| Compound | Space group | System | Theory | Remark | Result |
|---|---|---|---|---|---|
| tetragonal SrLa2Hg3 | P4/mmm, No. 123 | - | DFT-LDA | - | N(E) within ~0.2 eV of E_F 0.982 states/eV per atom |
| orthorhombic GeTi3C3Sn | Amm2, No. 38 | - | PET-MAD-S 1.6 (machine-learned potential) | without LO-TO splitting | ω_max(Γ) 607 1/cm |
| rhombohedral BiTeF | R-3m, No. 166 | - | r2SCAN meta-GGA | - | minimum optical phonon frequency ω_min at the Γ point (imaginary modes negative) -123.5 1/cm |
| RuB | Immm | - | DFT (PBEsol) | - | electron-phonon resistivity at 300 K 6.3 μΩ cm |
| Ba2In2O5 | P4/mmm | - | DFT (PBEsol) | doubtful: the gap is so narrow that the bands may be inverted | electron band mass 0.16 m_e |
| triclinic CdHg5S4Se2 | P1, No. 1 | - | HISS+SOC | - | theoretical bandgap 1.78 eV |
| trigonal Ga2AlPN2 | P3m1, No. 156 | - | DFT (PBEsol) | - | minimum optical phonon frequency ω_min at the Γ point (imaginary modes negative) 94.67 1/cm |
| MgYPt4 | F-43m | - | DFT (PBEsol) | - | cell volume per atom 17.6 A^3/atom |
| monoclinic Y3Sc2GaN6 | C2/m, No. 12 | - | DD-PBE0 | - | theoretical bandgap 1.20 eV |
| hexagonal LuHAt2 | P6_3/mmc, No. 194 | 2 GPa | HSE06+D3 | - | minimum optical phonon frequency ω_min at the Γ point (imaginary modes negative) 16.45 1/cm |
| rhombohedral SnGe3 | R-3m, No. 166 | - | r2SCAN meta-GGA | - | lattice parameter a 4.179 Å; lattice constant c 40.99 Å; mass density 5.409 g/cm^3; mean nearest-neighbour (NN) spacing 2.494 Å |
| monoclinic NiGa2S4 | C2/m, No. 12 | - | r²SCANh | - | largest on-site spin moment 1.526 μB |